Simulation summary

triclinic C13H11CuN3O2S (space group No. 2)
functional: r2SCAN+rVV10 shifted to the HSE06 gap
refractive index at 589 nm (at 33° from a): 1.73
refractive index at 589 nm (at 12° from b): 1.94
refractive index at 589 nm (at 52° from c): 2.10